Computed values

| compound | symmetry | functional | remark | energy of mixing ΔE$_{mix}$ (reference states: CaCoSi$_{2}$O$_{6}$ and CaZnSi$_{2}$O$_{6}$, both in space group C2/c) [meV atom⁻¹] |
|---|---|---|---|---|
| Ca$_{2}$ZnCoSi$_{4}$O$_{12}$ | C2 | PBE+U | doubtful: the run may have ended in a false, metastable or unconverged electronic or spin state | -32.13 |